Within r2SCAN0, Li6AsPO8 (Pm, #6) (remark: doubtful: it includes the strain energy of another functional's geometry) is found to have a mixing energy relative to Li3PO4 and Li3AsO4 in the Pmn21 structure of 1.881 meV per atom.